According to r2SCAN, lithium platinum oxide (Li2PtO3) (C2/m) has an electron density of states mass of 2.3 m_e, an effective density of conduction states at 300 K of 8.9e+19 per cm³, a distance to the next conduction band of 0.26 eV, a hole mass of 4.1 m_e, a hole density of states mass of 8.3 m_e and an effective density of valence states at 300 K of 6e+20 per cm³.

According to r2SCAN, Co2Sn3Se3 (R-3) has an electron density of states mass of 2.6 m_e, an effective density of conduction states at 300 K of 1e+20 per cm³, a distance to the next conduction band of 0.00 eV, a hole mass of 0.25 m_e, a hole density of states mass of 0.22 m_e and an effective density of valence states at 300 K of 2.7e+18 per cm³.

At the r2SCAN level, calcium hafnium tungsten oxide (CaHf2WO8) (Cmmm) shows an electron density of states mass of 1.3 m_e, an effective density of conduction states at 300 K of 3.6e+19 per cm³, a distance to the next conduction band of 0.48 eV, a hole mass of 2.6 m_e, a hole density of states mass of 2.7 m_e and an effective density of valence states at 300 K of 1.1e+20 per cm³.

At the r2SCAN level, Sr5Al2Si2N8 (Pbcn) shows an electron density of states mass of 1.7 m_e, an effective density of conduction states at 300 K of 5.7e+19 per cm³, a distance to the next conduction band of 0.00 eV, a hole mass of 2.1 m_e, a hole density of states mass of 2.6 m_e and an effective density of valence states at 300 K of 1.1e+20 per cm³.

According to r²SCAN+rVV10, calcium neptunium chloride (CaNpCl6) (R-3) has an electron density of states mass of 11 m_e, an effective density of conduction states at 300 K of 9.6e+20 per cm³, a distance to the next conduction band of its spin of 0.00 eV, a distance to the conduction bottom of the other spin of 0.54 eV, a hole mass of 14 m_e and a hole density of states mass of 11 m_e.

At the r2SCAN level, cesium thorium tungsten oxide (Cs2ThW3O12) (R-3m) shows an electron density of states mass of 4.5 m_e, an effective density of conduction states at 300 K of 2.4e+20 per cm³, a distance to the next conduction band of 0.00 eV, a hole mass of 2.2 m_e, a hole density of states mass of 2.4 m_e and an effective density of valence states at 300 K of 9.4e+19 per cm³.

According to r²SCAN+rVV10, C18H16BrNO2 (P-1) has an electron density of states mass of 6.1 m_e, an effective density of conduction states at 300 K of 3.8e+20 per cm³, a distance to the next conduction band of 0.00 eV, a hole mass of 20 m_e, a hole density of states mass of 11 m_e and an effective density of valence states at 300 K of 9.5e+20 per cm³.

According to r2SCAN, rubidium gallium molybdenum oxide (RbGaMo2O8) (P-3m1) has an electron density of states mass of 9.0 m_e, an effective density of conduction states at 300 K of 6.8e+20 per cm³, a distance to the next conduction band of 0.07 eV, a hole mass of 3.7 m_e, a hole density of states mass of 7.5 m_e and an effective density of valence states at 300 K of 5.2e+20 per cm³.

At the r2SCAN level, lithium plutonium sulfide (Li8PuS6) (R-3) shows an electron density of states mass of 12 m_e, an effective density of conduction states at 300 K of 1e+21 per cm³, a distance to the next conduction band of its spin of 0.16 eV, a distance to the conduction bottom of the other spin of 1.16 eV, a hole mass of 2.1 m_e and a hole density of states mass of 1.3 m_e.

At the r²SCAN+rVV10 level, Cl3FK2Pt (Amm2) shows an electron density of states mass of 1.3 m_e, an effective density of conduction states at 300 K of 3.8e+19 per cm³, a distance to the next conduction band of 3.08 eV, a hole mass of 1.6 m_e, a hole density of states mass of 7.9 m_e and an effective density of valence states at 300 K of 5.5e+20 per cm³.

At the r²SCAN+U+rVV10 level, TlCaMnBr6 (P-3) shows an electron density of states mass of 2.4 m_e, an effective density of conduction states at 300 K of 9e+19 per cm³, a distance to the next conduction band of its spin of 3.32 eV, a hole mass of 2.2 m_e, a hole density of states mass of 6.7 m_e and an effective density of valence states at 300 K of 4.3e+20 per cm³.

At the r²SCAN+rVV10 level, Cl2ITl (P6_3/mmc) shows an electron density of states mass of 2.6 m_e, an effective density of conduction states at 300 K of 1.1e+20 per cm³, a distance to the next conduction band of 0.34 eV, a hole mass of 2.3 m_e, a hole density of states mass of 4.4 m_e and an effective density of valence states at 300 K of 2.3e+20 per cm³.

According to r2SCAN, CHo2N2O2 (P-3m1) has an electron density of states mass of 0.73 m_e, an effective density of conduction states at 300 K of 1.6e+19 per cm³, a distance to the next conduction band of 1.20 eV, a hole mass of 2.9 m_e, a hole density of states mass of 7.8 m_e and an effective density of valence states at 300 K of 5.5e+20 per cm³.

According to r2SCAN, hafnium tantalum nitride (HfTaN3) (Pnma) has an electron density of states mass of 1.3 m_e, an effective density of conduction states at 300 K of 3.9e+19 per cm³, a distance to the next conduction band of 0.54 eV, a hole mass of 0.50 m_e, a hole density of states mass of 0.56 m_e and an effective density of valence states at 300 K of 1e+19 per cm³.

At the r²SCAN+U+rVV10 level, potassium thallium iron chloride (K3TlFe2Cl9) (Cm) shows an electron density of states mass of 2.6 m_e, an effective density of conduction states at 300 K of 1e+20 per cm³, a distance to the next conduction band of its spin of 0.09 eV, a distance to the conduction bottom of the other spin of 1.94 eV, a hole mass of 15 m_e and a hole density of states mass of 7.8 m_e.

According to r2SCAN, zirconium palladium indium antimonide (Zr2Pd2InSb) (I-42d) has an electron density of states mass of 1.4 m_e, an effective density of conduction states at 300 K of 4.3e+19 per cm³, a distance to the next conduction band of 0.00 eV, a hole mass of 1.0 m_e, a hole density of states mass of 3.1 m_e and an effective density of valence states at 300 K of 1.4e+20 per cm³.